Task: estimate the r2SCAN+rVV10 result for H2 adsorbed on amorphous Al2O3 with 7.2 OH per nm², carrying the product of O-H* + Ru(acac)2(CO)2 → O-Ru(acac)(CO)2* + Hacac (A = 2.22 nm² per cell) (remark: one patch of a glass that a learned potential made; the slab has a lower form).
Answer: dipole moment change per cell upon adsorption (positive end outward = positive) 0.58 e Å, zero-point energy correction to the adsorption energy 0.17 eV and molar entropy of adsorption (harmonic) at 250 °C and 1 bar -123 J/(mol K)

Q: What does r2SCAN+rVV10 give for SiCl4 adsorbed on Cl/Si0.5Ge0.5(100)-(2×1) (two Cl per dimer, one on each atom) (A = 1.22 nm² per cell) (remark: one random arrangement of the alloy)?
A: The dipole moment change per cell upon adsorption (positive end outward = positive) is -0.01 e Å, the zero-point energy correction to the adsorption energy is 0.01 eV and the molar entropy of adsorption (harmonic) at 250 °C and 1 bar is -145 J/(mol K).

Task: estimate the r2SCAN+rVV10 result for H2 adsorbed on a full inhibitor layer of butylphosphonic acid (bound by BuPO3H2 → PC4H10O3* + H*; 3.8 per nm²) on bare C54-TiSi2(001) slab (A = 1.57 nm² per cell) (remark: the slab has a lower form).
Answer: dipole moment change per cell upon adsorption (positive end outward = positive) 0.00 e Å, work function change ΔΦ on adsorption -0.01 eV, zero-point energy correction to the adsorption energy 0.07 eV and molar entropy of adsorption (harmonic) at 250 °C and 1 bar -88 J/(mol K)

Q: What does r2SCAN+rVV10 give for (cyclopentadienyl)tris(dimethylamido)hafnium adsorbed on β-Si3N4(0001) with 6.0 Si-H and 6.0 NH per nm² (1.50 nm² cell)?
A: The dipole moment change per cell upon adsorption (positive end outward = positive) is 0.07 e Å, the zero-point energy correction to the adsorption energy is 0.02 eV and the molar entropy of adsorption (harmonic) at 250 °C and 1 bar is -207 J/(mol K).

Q: What does r2SCAN+rVV10 give for H2 adsorbed on amorphous WO3 with 4.1 OH·nm⁻² representing the native oxide on tungsten, following the surface reaction O-H* + MoOCl4 → O-MoOCl3* + HCl (A = 1.46 nm² per cell) (remark: one patch of a glass that a learned potential made; the precursor's own reaction is doubtful; the reference surface relaxed to a lower form)?
A: The dipole moment change per cell upon adsorption (positive end outward = positive) is 0.00 e Å, the zero-point energy correction to the adsorption energy is 0.06 eV and the molar entropy of adsorption (harmonic) at 250 °C and 1 bar is -75 J/(mol K).

Task: estimate the r2SCAN+rVV10 result for H2 adsorbed on hydroxylated monoclinic ZrO2(-111), with 4.5 bridging OH per nm², carrying the product of Ru(dmbd)(CO)3 → Ru(dmbd)(CO)2* + CO (A = 1.33 nm² per cell).
Answer: dipole moment change per cell upon adsorption (positive end outward = positive) 0.03 e Å, zero-point energy correction to the adsorption energy 0.10 eV and molar entropy of adsorption (harmonic) at 250 °C and 1 bar -95 J/(mol K)

Q: What does r2SCAN+rVV10 give for H2 adsorbed on AlN(0001), with NH2 on three in four of the top Al atoms and NH3 on the rest, carrying the product of Mo(cht)(CO)3 → Mo(cht)(CO)2* + CO (A = 1.00 nm² per cell) (remark: the polar slab has an unscreened field)?
A: The dipole moment change per cell upon adsorption (positive end outward = positive) is 0.00 e Å, the zero-point energy correction to the adsorption energy is 0.05 eV and the molar entropy of adsorption (harmonic) at 250 °C and 1 bar is -64 J/(mol K).

Q: What does r2SCAN+rVV10 give for MoO2Cl2 adsorbed on bare β-Mo2N(001) (1.44 nm² cell) (remark: r2SCAN+rVV10's magnetism here may be an artefact; the slab has a lower form)?
A: The dipole moment change per cell upon adsorption (positive end outward = positive) is -0.43 e Å, the work function change ΔΦ on adsorption is 0.52 eV, the zero-point energy correction to the adsorption energy is 0.03 eV and the molar entropy of adsorption (harmonic) at 250 °C and 1 bar is -217 J/(mol K).

Q: What does r2SCAN+rVV10 give for tetrakis(ethylmethylamido)hafnium adsorbed on SiC (4H polytype, (0001) surface, one OH bound to each top Si) (A = 1.80 nm² per cell) (remark: on the hexagonally stacked one of this polytype's two terraces)?
A: The dipole moment change per cell upon adsorption (positive end outward = positive) is 0.04 e Å, the zero-point energy correction to the adsorption energy is 0.05 eV and the molar entropy of adsorption (harmonic) at 250 °C and 1 bar is -227 J/(mol K).

Q: What does r2SCAN+rVV10 give for (1,3-cyclohexadiene)(p-cymene)ruthenium adsorbed on wurtzite CoO(0001) with 5.7 bridging OH per nm² (a model of cobalt's native oxide) (1.40 nm² cell)?
A: The dipole moment change per cell upon adsorption (positive end outward = positive) is 0.45 e Å, the zero-point energy correction to the adsorption energy is 0.01 eV and the molar entropy of adsorption (harmonic) at 250 °C and 1 bar is -207 J/(mol K).

Task: estimate the r2SCAN+rVV10 result for dicobalt hexacarbonyl tert-butylacetylene adsorbed on pristine Cu(111) (A = 1.48 nm² per cell) (remark: a lower, reacted state exists; the adsorbed molecule has a nearly broken bond).
Answer: dipole moment change per cell upon adsorption (positive end outward = positive) 0.24 e Å, work function change ΔΦ on adsorption -0.29 eV and zero-point energy correction to the adsorption energy -0.09 eV

Task: estimate the r2SCAN+rVV10 result for methoxo(methyl)bis(methylcyclopentadienyl)hafnium adsorbed on Ru(0001) surface with a full monolayer of hydrogen adsorbed at fcc sites (A = 1.01 nm² per cell) (remark: crowded by its periodic images).
Answer: dipole moment change per cell upon adsorption (positive end outward = positive) 0.34 e Å, work function change ΔΦ on adsorption -0.61 eV, zero-point energy correction to the adsorption energy 0.00 eV and molar entropy of adsorption (harmonic) at 250 °C and 1 bar -206 J/(mol K)

Task: estimate the r2SCAN+rVV10 result for H2 adsorbed on a full inhibitor layer of butanoic acid (bound by nPrCOOH → C4H7O2* + ½ H2; 5.6 per nm²) on TiN(100) (clean surface) (A = 1.78 nm² per cell).
Answer: dipole moment change per cell upon adsorption (positive end outward = positive) 0.02 e Å, work function change ΔΦ on adsorption -0.02 eV, zero-point energy correction to the adsorption energy 0.03 eV and molar entropy of adsorption (harmonic) at 250 °C and 1 bar -55 J/(mol K)

Task: estimate the r2SCAN+rVV10 result for (1-ethyl-1,4-cyclohexadiene)(ethylbenzene)ruthenium adsorbed on a-SiO2 with a Si-CH3 coverage of 4.1 nm⁻² (A = 1.45 nm² per cell) (remark: one patch of a glass that a learned potential made; the slab may have a lower form).
Answer: dipole moment change per cell upon adsorption (positive end outward = positive) -0.24 e Å, zero-point energy correction to the adsorption energy 0.02 eV and molar entropy of adsorption (harmonic) at 250 °C and 1 bar -199 J/(mol K)

Task: estimate the r2SCAN+rVV10 result for tricarbonyl(cycloheptatriene)molybdenum adsorbed on bare TaN(100) (cubic, distorted) (A = 1.54 nm² per cell) (remark: a structure isn't fully relaxed; its electronic state is in doubt; the adsorbed molecule has a nearly broken bond; the ideal slab's distortion is peculiar to this cell).
Answer: dipole moment change per cell upon adsorption (positive end outward = positive) -0.25 e Å, work function change ΔΦ on adsorption 0.33 eV, zero-point energy correction to the adsorption energy -0.05 eV and molar entropy of adsorption (harmonic) at 250 °C and 1 bar -250 J/(mol K)

Task: estimate the r2SCAN+rVV10 result for 3-hexyne adsorbed on Ru(0001) surface covered by disordered RuO2 with 3.8 OH/nm² (Ru native-oxide model) (A = 1.57 nm² per cell) (remark: one patch of a glass that a learned potential made).
Answer: dipole moment change per cell upon adsorption (positive end outward = positive) 0.53 e Å, work function change ΔΦ on adsorption -0.60 eV, zero-point energy correction to the adsorption energy 0.04 eV and molar entropy of adsorption (harmonic) at 250 °C and 1 bar -206 J/(mol K)

Task: estimate the r2SCAN+rVV10 result for H2O adsorbed on a full inhibitor layer of aniline (bound by aniline → C6H6N* + ½ H2; 2.7 per nm²) on pristine W(110) (A = 1.48 nm² per cell).
Answer: dipole moment change per cell upon adsorption (positive end outward = positive) -0.08 e Å, work function change ΔΦ on adsorption 0.09 eV, zero-point energy correction to the adsorption energy 0.07 eV and molar entropy of adsorption (harmonic) at 250 °C and 1 bar -129 J/(mol K)

Q: What does r2SCAN+rVV10 give for MoF6 adsorbed on unpassivated (010)-oriented NiSi (Pnma axes, with b the smallest lattice constant) (A = 1.13 nm² per cell) (remark: a lower, reacted state exists; the adsorbed molecule has a nearly broken bond; the slab has a lower form)?
A: The dipole moment change per cell upon adsorption (positive end outward = positive) is -0.62 e Å, the work function change ΔΦ on adsorption is 1.01 eV, the zero-point energy correction to the adsorption energy is -0.01 eV and the molar entropy of adsorption (harmonic) at 250 °C and 1 bar is -149 J/(mol K).

Task: estimate the r2SCAN+rVV10 result for MoOCl4 adsorbed on Si(100)-(2×1) with Cl-Si-Si-Cl surface dimers (one Cl per dimer atom) (A = 1.18 nm² per cell).
Answer: dipole moment change per cell upon adsorption (positive end outward = positive) -0.15 e Å, zero-point energy correction to the adsorption energy 0.01 eV and molar entropy of adsorption (harmonic) at 250 °C and 1 bar -166 J/(mol K)

Q: What does r2SCAN+rVV10 give for tris(cyclopentadienyl)lanthanum adsorbed on a-HfO2 slab with 6.7 surface OH per nm² (A = 1.19 nm² per cell) (remark: one patch of a glass that a learned potential made)?
A: The dipole moment change per cell upon adsorption (positive end outward = positive) is -0.51 e Å, the zero-point energy correction to the adsorption energy is 0.03 eV and the molar entropy of adsorption (harmonic) at 250 °C and 1 bar is -206 J/(mol K).

Task: estimate the r2SCAN+rVV10 result for H2 adsorbed on amorphous MoO3 with 4.1 OH per nm² (a model of molybdenum's native oxide), carrying the product of Ru(dmbd)(CO)3 → Ru(dmbd)(CO)2* + CO (A = 1.46 nm² per cell) (remark: one patch of a glass that a learned potential made; the precursor's own reaction is doubtful).
Answer: dipole moment change per cell upon adsorption (positive end outward = positive) 0.34 e Å, zero-point energy correction to the adsorption energy 0.17 eV and molar entropy of adsorption (harmonic) at 250 °C and 1 bar -116 J/(mol K)

Task: estimate the r2SCAN+rVV10 result for MoOCl4 adsorbed on pristine Rh(111) (A = 0.99 nm² per cell) (remark: a lower, reacted state exists; r2SCAN+rVV10's magnetism here may be an artefact).
Answer: dipole moment change per cell upon adsorption (positive end outward = positive) -0.16 e Å, work function change ΔΦ on adsorption 0.28 eV, zero-point energy correction to the adsorption energy -0.01 eV and molar entropy of adsorption (harmonic) at 250 °C and 1 bar -176 J/(mol K)

Q: What does r2SCAN+rVV10 give for H2 adsorbed on a full inhibitor layer of benzenethiol (bound by PhSH → C6H5S* + ½ H2; 2.0 per nm²) on pristine Mo(110) (A = 1.54 nm² per cell) (remark: includes a rearrangement of the surface)?
A: The dipole moment change per cell upon adsorption (positive end outward = positive) is 0.02 e Å, the work function change ΔΦ on adsorption is -0.03 eV, the zero-point energy correction to the adsorption energy is 0.11 eV and the molar entropy of adsorption (harmonic) at 250 °C and 1 bar is -115 J/(mol K).

Q: What does r2SCAN+rVV10 give for H2 adsorbed on amorphous Ta2O5 with 4.7 OH per nm², carrying the product of O-H* + MoO2Br2 → O-MoO2Br* + HBr (1.27 nm² cell) (remark: one patch of a glass that a learned potential made; the precursor's own reaction is doubtful; the reference surface relaxed to a lower form; the slab has a lower form)?
A: The dipole moment change per cell upon adsorption (positive end outward = positive) is 0.00 e Å, the zero-point energy correction to the adsorption energy is 0.04 eV and the molar entropy of adsorption (harmonic) at 250 °C and 1 bar is -66 J/(mol K).